Computed values

[LAK] KHI2 [I4/mcm] (remark: doubtful): hole mass (harmonic mean over directions) = 0.817 m_e
[r²SCAN+SOC] Ba5Ge2Bi [I4/mcm], neutral Ba interstitial, vs. pure elements, 32 atoms/cell (remark: doubtful: it includes the strain energy of another functional's geometry): formation energy = 1.9 eV
[GGA-PBEsol] RhHfSi [Pnma], (001) surface plane, 11.1 Å slab: work function = 3.8 eV
[GGA-PBEsol] Al4CuPdSc2 [Amm2], (110) surface plane, 8.8 Å slab: surface energy = 2.0 J/m2
[r²SCAN] SnPd4Mg5 [P4/mmm], (110) surface plane, 6.6 Å slab: surface energy = 1.1 J/m2
[PET-OMAD-S+D3(BJ) (machine-learned potential)] Hf3TiSSe7 [P3m1], neutral Ti-on-Hf antisite (site 2 of 3), 36-atom cell, from the pure elements: formation energy = 0.6 eV
[HSE] RhLaAsF [P4/nmm], (101) surface plane, 10.9 Å slab: work function = 3.7 eV
[OFR2] beta-AuTi3, As at the Au position, sublattice concentration 1/8 (remark: doubtful: it includes the strain energy of another functional's geometry): substitution energy = -0.7 eV
[GGA-PBEsol] InRh2La5 [Fmmm]: lattice constant a = 11.26 Å, lattice constant b = 11.27 Å, lattice constant c = 14.01 Å
[GGA-PBEsol] Tl2PdCl6 [Fm-3m]: mean electron effective mass = 0.54 m_e
[DD-r²SCANH] ZnTlLiSe2 [P3m1], S at the Se position (next to 1 Li and 3 Zn), sublattice concentration 1/12: calculated widest gap near the Fermi level = 1.793 eV, calculated gap between filled and empty levels = 1.793 eV
[HSE] ordered ZrSe0.5S0.5 [Imma] (remark: doubtful: it includes the strain energy of another functional's geometry): formation energy = -1.5 eV/atom